Calculated properties

formula  symmetry  method  remark  formation energy [eV/atom]
Nb2W2S7Te  P3m1  LDA  doubtful: it includes the strain energy of another functional's geometry  -0.99
Sc<sub>4</sub>IrCoNi<sub>2</sub>  R-3m  GAM  doubtful: it includes the strain energy of another functional's geometry  -0.39
Ba<sub>2</sub>SnBi<sub>2</sub>  Cmc2<sub>1</sub>  PET-MAD-S 1.6 (machine-learned potential)  -  -0.87
ordered KIn<sub>0.25</sub>Ga<sub>0.75</sub>S<sub>2</sub>  P1  MACE-MPA-0 (machine-learned potential)  -  -0.98
ordered InCl<sub>0.6</sub>I<sub>0.4</sub>  C2/m  SCAN+rVV10  doubtful: it includes the strain energy of another functional's geometry  -0.79
PdV2S2Se4  C2/m  r²SCAN+SOC  doubtful: it includes the strain energy of another functional's geometry  -0.67
TaSe<sub>2</sub>  C2/m  BEEF-vdW  -  -0.75
HfTaMn<sub>2</sub>  P4/mmm  MACE-MPA-0 (machine-learned potential)  -  -0.25
Ni12Zn3Ge  Im-3m  BEEF-vdW  doubtful: it includes the strain energy of another functional's geometry  -0.13
AuCu<sub>4</sub>Ag<sub>2</sub>In<sub>2</sub>  C2/m  GGA-PBEsol  -  0.00
BaBiCuS<sub>3</sub>  Cmcm  r²SCAN  -  -1.10
YMnVSi2  I-4m2  PET-OMat-S (machine-learned potential)  -  -0.59
ZrAgAl  Cmcm  PET-OMAD-S (machine-learned potential)  -  -0.31
Mg<sub>4</sub>SnTeSe<sub>4</sub>  Cm  vdW-DF2  doubtful: it includes the strain energy of another functional's geometry  -1.08
Cu3Al2Te6  R3  LDA  doubtful: it includes the strain energy of another functional's geometry  -0.05
ordered Mg<sub>0.2</sub>Cd<sub>0.4</sub>Hg<sub>0.4</sub>S  I-4m2  r²SCAN  -  -0.75